Simulation summary

single Ag adatom on 1L-MoSe2, unreacted with the surface
functional: r2SCAN+rVV10
remark: this method missed its lab check
energy gain on adsorption of an isolated atom, E(slab) + E(free atom) − E(adatom/slab): 0.84 eV

amorphous Ga-Zn-O with Ga:Zn = 1:1, O atom (neighbours Ga at 1.87 Å (which has 4 O), Ga at 1.89 Å (4 O), Ga at 1.91 Å (3 O); 2.98 Å from the defect) at an O vacancy (charge 0; the missing O was bonded to 1 Ga and 2 Zn; nearest metals Ga at 1.4 Å, Zn at 1.5 Å, Zn at 1.8 Å, Ga at 3.3 Å and Ga at 3.4 Å), 1 eV broadening, energy scale calibrated to ZnO's measured peak
functional: r2SCAN with half a core hole
remark: such values missed their lab check; a learned potential made the glass
X-ray absorption onset E_onset at the O K edge (0.25 Mb criterion): 532.49 eV
center of gravity of the O K-edge absorption from 528 to 548 eV: 539.15 eV
position of the only O K-edge absorption peak: 537.9 eV

polar o-phase (Pca21) HfO2 (011) film with 8 layers of metal ions and vacuum on both sides, polar axis c, with 1 × (NH2⁻ added on the positive face and H⁺ added on the negative face) per 37 Å² cell
functional: HSE06 on r2SCAN+rVV10 geometries
remark: not checked against measurements; the bare film is only metastable; sensitive to the arrangement of H
change in ionization potential relative to the bare film (from the bulk VBM, averaged over both surfaces): 0.36 eV

gallium arsenide (GaAs), interstitial Mo atom, net spin 2 μB at charge +2 and 1 μB at charge +1
functional: HISS
remark: from an extrapolated curve; such barriers missed their lab check, and real ones can be far lower
classical thermal barrier for electron capture from the 1D configuration-coordinate model, starting charge state +2: 1.39 eV
classical hole trapping barrier from configuration-coordinate potential energy curves, defect charge +1 before capture: 0.23 eV

amorphous In-Ga-O with In:Ga = 1:1, Ga atom (bonded to 5 O; to 6 O without the defect; 2.24 Å from the defect) at an O vacancy with one H 3.2 Å away (charge -1; as H on metal; the missing O was bonded to 1 In and 2 Ga; the metals nearest to the vacant site are In at 1.7 Å, Ga at 1.7 Å, Ga at 2.2 Å, Ga at 2.6 Å and Ga at 3.5 Å)
functional: HSE06 on r2SCAN geometries
remark: such values missed their lab check; a learned potential made the glass; metals trap two of the electrons, and in HSE06 such forms are almost never as stable as charge +1; includes a lasting rearrangement of the glass
C_Q(⁷¹Ga): -21.0 MHz

ordered Hf0.5Zr0.5O2 in P-1, Ce-on-Zr substitution, an ordered alloy
functional: r2SCAN meta-GGA
shortest Ce–O bond length, q = -1: 2.22 Å
cerium displacement from the lattice site in the -1 charge state: 0.08 Å

HfF4 (100) surface, ligand transfer F* + SiI4 → I* + SiFI3, which hands I to a top Hf atom (originally bonded to 6 F), 1.52 nm² cell
functional: r2SCAN+rVV10
remark: not checked against measurements; the product has a lower form
reaction energy from the separated reactants to the separated products: 0.20 eV
energy change on desorption of the gaseous product: 0.89 eV

adsorbate-free Ti(0001), Cl atom (bonded to 3 Ti of the surface) of reacted SiMe3Cl (split into C3H7Si (on Ti), 2 × H (on Ti) and Cl (on Ti)), coverage 0.84 per nm²
functional: RPBE ΔSCF on r2SCAN+rVV10 geometries
remark: its lab check passed, but had no case like this; other products may be lower
binding energy of the Cl 2p3/2 photoemission line (zero at the Fermi level, calibrated using one measured line): 199.57 eV

tantalum nitride (Ta5N6) in P63/mcm, interstitial O atom, under 1 bar each of H2O and H2, if no compound forms
functional: r2SCAN meta-GGA
remark: not checked against measurements; the real crystal is probably full of vacancies, unlike this ideal one
base-10 logarithm of the solid solubility of oxygen at 100 °C in atoms per matrix atom: -43.1
base-10 logarithm of the solid solubility of oxygen at 400 °C in atoms per matrix atom: -25.0
base-10 logarithm of the solid solubility of oxygen at 800 °C in atoms per matrix atom: -16.5

adsorbate-free Co(0001), C atom (in C2H5N; bonded to 3 H and N) of the adsorbed product of the step NMe2* → MeN=CH2* + H* (earlier: NMe2 is adsorbed alone), coverage 1.19 per nm²
functional: RPBE ΔSCF on r2SCAN+rVV10 geometries
remark: not checked against measurements; the product may have lower forms
core-level C 1s binding-energy shift (relative to C bonded to 3 H and N in gaseous HNMe2, after adding the adsorbate-free surface's work function): -1.14 eV

α-cristobalite SiO2(101) with 2.4 OSiMe3 and 2.4 OH per nm², Cl atom (in Cl2OS; bonded to S; Cl-S 2.06 Å) of reacted SOCl2 (turned into CH3Cl2OS (with CH3 from the slab, on Si)), coverage 0.61 per nm²
functional: r2SCAN on r2SCAN+rVV10 geometries
remark: one of several forms of this termination; other products may be lower
Bader atomic charge q(Cl) in the electronic ground state: -0.21 e

amorphous oxide with a metal composition of In:Ga:Zn = 1:3:6, O atom (bonded to 1 Ga and 3 Zn at 1.83 to 2.41 Å), defect-free, quenched sample 6
functional: r2SCAN meta-GGA
remark: such values missed their lab check; a learned potential made the glass
¹⁷O C_Q: 2.87 MHz
η_Q: 0.74

wurtzite GaN in P63mc, Mg on Ga's site next to Mn on Ga's site, in its lowest form at each charge
functional: HSE06 hybrid DFT
remark: not checked against measurements
E_f(strained) − E_f(unstrained) for q = +1 at E_F = E_VBM, hydrostatic ΔV/V_0 = -1.5%: 23 meV
E_f(strained) − E_f(unstrained) for q = +1 at E_F = E_VBM, hydrostatic ΔV/V_0 = +1.5%: -26 meV
ΔE_form (-2% biaxial strain, (001) plane, q = +1, E_F at VBM): 116 meV
ΔE_form (+2% biaxial strain, (001) plane, q = +1, E_F at VBM): -27 meV
strain-induced shift in formation energy for the lowest-energy defect orientation, uniaxial stress along [100], -1% strain, q = +1, E_F = E_VBM: 58 meV
strain-induced shift in formation energy for the lowest-energy defect orientation, uniaxial stress along [100], +1% strain, q = +1, E_F = E_VBM: 10 meV

otherwise bare Si(001)-2×1, reaction AlCl2* → AlCl* + Cl* (decomposition of an adsorbed fragment; the group's Cl moves to a surface Si atom that is three or more bonds from its site) at neighbouring atoms of two dimers in one row (Si-AlCl2 and Si-Cl), 2.36 nm² cell
functional: r2SCAN+rVV10
remark: its k-points omit Γ, so the gap may be too wide; the surface rearranged as it relaxed
vacuum-referenced highest occupied level of the unreacted slab: -5.60 eV
E_LUMO of the slab vs. vacuum (before the step): -5.03 eV

SiHI3* → SiHI2* + I* on the Mo/Si-terminated (110) surface of tetragonal MoSi2
functional: optB88-vdW//rev-vdW-DF2
remark: the same calculation in rev-vdW-DF2 missed its lab check; it probably has a faster way to split; further bonds break past the saddle
barrier height from the adsorbed reactant to the transition state: 0.31 eV
E_TS relative to the gas-phase reactant: -2.76 eV

otherwise clean Si0.75Ge0.25(001)-2×1, band of the Si-Cl stretch of Cl bonded to Si (one mode per cell) at the reacting site before the step Cl* + H* → HCl(g) (at neighbouring atoms of two dimers in one row (Si-Cl and Si-H)), 2.4 nm² cell
functional: r2SCAN+rVV10
harmonic vibrational frequency: 507 cm^-1
ν̃_harm with H replaced by ²H: 507 cm^-1

O vacancy near the interface of HfO2/SiO2 on Si(001) (model 2), 0.3 Å into the amorphous HfO2 from interface 3, the second interface of SiO2 with HfO2, at a site bonded to 3 Hf, Fermi level at the VBM of Si, against O2 molecules
functional: HISS
remark: one site in one model; the defect moves or rebonds away from this site; not converged with the cell's size; a lower structure may be missing; not checked against measurements
formation energy of the defect with charge q = +2: 2.82 eV

amorphous In-Ga oxide (In:Ga = 2:1), O atom (bonded to 2 In and 1 Ga; 2.98 Å from the defect) at interstitial H (charge +1; as a hydroxyl; nearest metals In at 2.6 Å, In at 2.6 Å, In at 2.8 Å, Ga at 2.8 Å and Ga at 3.0 Å)
functional: r2SCAN meta-GGA
remark: not checked against measurements; a learned potential made the glass; without the cell's charged background, about 0.2 eV higher per unit of positive charge; with the core hole its sign may differ
initial-state ΔBE(O 1s) vs. the O mean in the defect-free film: 0.34 eV
initial-state O 1s core-level binding energy shift relative to the same atom in the defect-free structure: 0.12 eV

cobalt silicide (CoSi2) in Fm-3m, P trapped at a vacancy of Si
functional: r2SCAN+rVV10 on rescaled r2SCAN geometries
remark: not checked against measurements
log10 of the vacancy concentration per host atom required to trap 50% of the P at 100 °C: -48.1
log10 of the vacancy concentration per host atom required to trap 50% of the P at 400 °C: -26.5
log10 of the vacancy concentration per host atom required to trap 50% of the P at 800 °C: -16.5

gaseous PMe2(NHMe), name: dimethyl(methylamino)phosphine
functional: binary-encounter-Bethe (BEB) theory on G0W0 levels//ωB97X-D3(BJ)
remark: this method missed its lab check
peak value of the total electron ionisation cross-section Q_ion: 16.2 Å²

added Pt atom in a-Ru50Ti50, relaxed from the largest voids, mean over sites
functional: r2SCAN meta-GGA
remark: not checked against measurements; a learned potential made the glass
transition-state solution energy for the easiest hop, relative to bulk platinum: 0.21 eV

Ge-H cleavage, GeH2(SiH3)-H cluster for SiGe, F⁻ with NH4⁺, aqueous, 3 further explicit waters, etchant at 1 mol/L, its parts already together, direct path with no adduct
functional: DLPNO-CCSD(T)/CBS//B3LYP-D4 plus ωB97M-V/SMD solvation
remark: this method missed its lab check
reactant-complex free energy at 25 °C, referenced to the free reactants: 35.5 kJ mol⁻¹
Gibbs free energy of activation for Ge–F bond formation, Ge–H bond cleavage and H transfer at 25 °C relative to the separated reactants: 156.8 kJ mol⁻¹
Gibbs free energy change from the separated reactants to the product complex at 25 °C: 57.8 kJ mol⁻¹

NH3 adsorbed on a (10-15) ruthenium surface already carrying 1.8 acetylacetonate groups per square nanometer, 1.69 nm² cell, acac: acetylacetonate
functional: RPBE//rev-vdW-DF2
remark: the same calculation in rev-vdW-DF2 missed its lab check on clean surfaces; the clean surface's cell may differ in width
adsorption energy relative to that on the clean surface (positive = destabilized): -0.01 eV

O vacancy near the interface of amorphous Al2O3 on monolayer MoS2, 6.2 Å into the amorphous Al2O3 from interface 1, at a site bonded to 3 Al
functional: HISS
remark: one site in one model; shallow levels aren't counted; a nearby site is lower; a lower state of another sort isn't counted; includes a wider rearrangement of the stack; a lower structure may be missing
most stable charge state from VBM to CBM of ML MoS2: 2 e

4H-SiC (P63mc) with Sb on 0.781% of the C sites (3.8×10²⁰ cm⁻³), periodic array of neutral dopants, site beside 4 Si (hexagonal), at the undoped r2SCAN lattice, site symmetry 3m, no spin-orbit coupling
functional: r2SCAN meta-GGA
remark: not checked against measurements; another form is close in energy, and other methods may prefer it; the valence band edge is ill-defined
E_v(doped) − E_v(undoped) for the lowest sublevel of the split edge: -0.061 eV
spectral weight carried by the lowest component of the split valence band maximum: 62 %
shift of the second-lowest VBM sublevel (doped − undoped): 0.271 eV
spectral weight in the next-to-lowest level arising from valence band edge splitting: 29 %

atomic C adsorbed on Al-terminated RuAl(100) precovered with 11.2 CO per nm², 1.07 nm² cell
functional: rev-vdW-DF2
remark: an adsorbed state may be short-lived
d(C_ads–Ru_surf), shortest: 1.92 Å
d(C_ads–Al_surf), shortest: 1.94 Å

reaction Mo(CH2CHCH2)Cp(CO)2* + O* → Mo(cyclo[CCHCHCHCH])(CH2CHCH2)(CO)2* + OH* on Mo(110) precovered with 9.1 O per nm², 1.75 nm² cell
functional: rev-vdW-DF2
remark: this method missed its lab check on clean surfaces' barriers
activation barrier from reactants adsorbed at infinite separation: 1.83 eV

Nb-Al compound NbAl3 in I4/mmm, D022 structure, under a constant hydrostatic pressure of 4 GPa, in tension along [100], other stresses relaxed, stress and strain counted from the hydrostatic state
functional: r2SCAN meta-GGA
remark: past the first instability in r2SCAN
d(Nb–Al) of the most stretched bond at tensile strain ε = 15%: 3.062 Å
d(Nb–Al) of the most stretched bond at tensile strain ε = 16.2%: 3.085 Å
d(Nb–Al) of the most stretched bond at tensile strain ε = 17.5%: 3.119 Å

adsorbate-free Ni(111), reacted EtSH (split into C2H5S (on Ni) and H (on Ni)), coverage 1.20 per nm²
functional: r2SCAN on r2SCAN+rVV10 geometries
remark: other products may be lower
work function (WF) of the surface with the adsorbed species: 3.95 eV

reactant complex of the gas-phase abstraction Ti(CH3)2Cp2 + NH2 → Ti(CH2)(CH3)Cp2 + NH3, doublet
functional: ωB97X-D3(BJ)
ΔS(298 K, 1 bar) relative to separated reactants: -109.6 J/(mol K)
sum of Hirshfeld charges on the atoms of the first reactant: -0.01 e
net spin population on the first reactant fragment: 0.03

amorphous In-Ga-Zn oxide (In:Ga:Zn = 4:1:1), In atom (bonded to 6 O; 3.75 Å from the defect) at interstitial H (charge -1; as H on metal; nearest metals In at 1.8 Å, In at 3.1 Å, In at 3.4 Å, In at 3.5 Å and In at 3.5 Å)
functional: r2SCAN meta-GGA
remark: such values missed their lab check, which had only other elements; a learned potential made the glass; usually not the lowest form at this charge
C_Q (e²qQ/h) of ¹¹⁵In: -124 MHz
η_Q: 0.68

2H-WSe2 (P63/mmc) with Hf on 4.17% of the W sites (6.7×10²⁰ cm⁻³), bulk layered crystal, periodic array of neutral dopants, at the undoped r2SCAN+rVV10 lattice, no spin-orbit coupling
functional: LAK on r2SCAN+rVV10 geometries
remark: not checked against measurements; the sampled k-points may miss some valleys
ε_v − ε_F for the undoped host with a jellium background at matched hole concentration: 0.406 eV